initially clean buckled-dimer Si(100)-p(2×2) with 13.5 F atoms added per nm², one impact of a neutral 50 eV Ar atom, incident along the normal, on a line that passes 1.99 Å from F 0.9 Å above the top and 1.23 Å from F 0.2 Å below the top, slab at 0 K by PBEsol on r²SCAN geometries (remark: not checked against measurements; a longer run might end differently; one trajectory, not a mean) => lasting energy change of the relaxed slab holding the Ar and whatever left it, at rest, relative to the untouched slab and the free projectile 5.47 eV